Computed values

chromium diboride (R-3m), (10-10) plane strained biaxially by -1.2% by HSE06 hybrid DFT => calculated band gap 0.00 eV; vs experiment: unstrained CrB2 (P6/mmm): band gap 0 eV (a metal, no gap)
FeNi7 (P-6m2) by r2SCAN meta-GGA => net magnetic moment 1.02 μB/atom
SnNi3Au3In3 (P3m1) by vdW-DF-C09 => calculated band gap 0.00 eV
Ag4TiGeSe2Te4 (Cm) by HSE06 hybrid DFT => calculated smallest direct gap 0.928 eV
RuCoAg2Al6 (P3m1) by SevenNet-0 (machine-learned potential) => volume 16.1 Å³/atom
RbCrVCl6 (P-31c), +1.5% biaxial strain in the (0001) plane, other dimensions held by PBEsol+DMFT => calculated band gap 2.82 eV
MoMnIr6 (P-6m2) by HSE06 hybrid DFT (remark: not the ground state) => net magnetic moment 0.40 μB/atom
chalcopyrite silver aluminum selenide by DD-RSH-CAM => calculated band gap 2.68 eV; vs experiment: band gap 2.55 eV (chalcopyrite)